Q: What does r2SCAN meta-GGA give for an In atom (bonded to 5 O at 2.08 to 2.28 Å) in a-InGaZnO₄ (cooling rate 3 K/ps) (melt-quench model no. 8, without defects) (remark: such values missed their lab check, which had only other elements; a learned potential made the glass)?
A: The C_Q(¹¹⁵In) is -140 MHz and the η_Q is 0.55.

Task: estimate the ωB97M-V//r²SCAN+rVV10 result for tricarbonyl(trimethylenemethane)ruthenium adsorbed on a full inhibitor layer of (dimethylamino)trimethylsilane (bound by SiMe3(NMe2) + H* → SiC3H9* + C2H7N; 0.7 per nm²) on methylated amorphous SiO₂ as a model for SiOCH, with 2.8 Si–CH₃ nm⁻² and 1.4 OH nm⁻² (A = 1.45 nm² per cell) (remark: not checked against measurements; one patch of a glass that a learned potential made; the slab may have a lower form).
Answer: molecular ΔE_ads (negative for binding) -0.58 eV